According to PBE, Mn3CuZn4 in Im-3m (-2% biaxial strain in the (111) plane) has a unit cell dimension a of 5.941 Å, a mass density of 7.763 g/cm3, a mean nearest-neighbour (NN) spacing of 2.557 Å, a shortest Zn–X distance (X in the first shell) of 2.557 Å and a distance from zinc to the furthest atom in its first coordination sphere of 2.617 Å.
At the PBE level, Ti₂NbVN₄ in C2/m (remark: doubtful: it includes the strain energy of another functional's geometry) shows a ΔHf of -1.40 eV per atom.
At the r2SCAN+rVV10 level, GaInNAs in R3m (P = 1 GPa) shows a volume per atom of 17.7 Å³/atom.
At the rev-vdW-DF2 level, W₂Mo₂SeTe₇ in P3m1 shows a harmonic mean of the directional hole effective masses of 1.359 m₀.
According to PBE, Pb₂SeTe in R-3m has a unit cell dimension a of 4.519 Å, a unit cell dimension c of 22.15 Å, a mass density of 7.899 g/cm3 and a mean nearest-neighbour (NN) spacing of 3.163 Å.
According to PBEsol, Pb2CGe in R3m has a volume per atom of 24.7 Å³/atom.
At the HSEsol level, a 2D sheet of MoSeTe (biaxially strained in plane by +2.4%) (remark: doubtful) shows an electron affinity (EA) of 4.40 eV.
According to vdW-DF-cx, PbSc₂B₂O₇ in R32 (remark: doubtful: it includes the strain energy of another functional's geometry) has a ΔHf of -2.70 eV per atom.
At the r2SCAN+rVV10 level, CdSnSe2 in P4mm (on the lattice of CdSnS2) shows a mean nearest-neighbour (NN) spacing of 2.722 Å and an average distance from the Se site to its 4 nearest neighbors of 2.764 Å.
According to r²SCAN, La₂CuAl in P4/mmm (ε_[001] = -1.5%, uniaxial) has a calculated electronic band gap of 0.00 eV.
At the PBEsol level, TiNiCu₂Al₈ in P422 (-1.2% isotropic strain within the (110) plane) shows an out-of-plane strain normal to (110) of 1.343 %.
At the PBEsol level, RhAuGe₂ in Pmn2₁ shows a ΔHf of -0.28 eV per atom.
According to PBE, HfMoS₅ in I4mm has a volume per atom of 35.0 Å³/atom.
According to SCAN, Nb₃Cr₃C₄ in P4mm (P = 2.5 GPa) has a net magnetization of 0.81 μ_B/atom.
At the PBE level, WMoAl10 in P312 (+6.75% shear strain between [11-20] and [1-100]) shows a mean nearest-neighbour (NN) spacing of 2.739 Å, a shortest Mo–X distance (X in the first shell) of 2.740 Å and a distance from molybdenum to the furthest atom in its first coordination sphere of 2.935 Å.
At the SCAN level, WHfS₄ in P-3m1 (fixed WMoS₄ cell) shows a calculated electronic band gap of 0.00 eV.
At the PET-OMat-S (machine-learned potential) level, In₅AlAs₆ in P3m1 shows a ΔHf of -0.26 eV per atom.
According to AM05, LaIn3 in Pm-3m has a volume per atom of 26.3 Å³/atom.
According to PBEsol, Nb₂NPO in P2/m has an average distance from the Nb site to its 4 nearest neighbors of 2.090 Å.
According to LDA, SnSiO4 in P21/c (+2% uniaxial strain along [100]) has a harmonic mean of the directional hole effective masses of 1.467 m₀, a strain-induced change in total energy of 2.856 meV/atom and an axial stress under uniaxial loading (tensile positive) of 4.672 GPa.
According to MACE-MPA-0 (machine-learned potential), MgZn₃O₄ in P-4m2 has a volume per atom of 12.4 Å³/atom.
According to SCAN, PbAl2ZrO6 in P4/mmm has an electron band mass of 0.73 m₀.
According to PBEsol, WS₂ in P6₃/mmc (ε_[11-20] = +3%, uniaxial) (remark: doubtful: it includes the strain energy of another functional's geometry) has a strain-induced change in total energy of 12.39 meV/atom.
At the PBEsol level, Nb₄AsP₃ in Fdd2 shows a total-energy difference E − E(ordered Pmm2) of 4.279 meV/atom.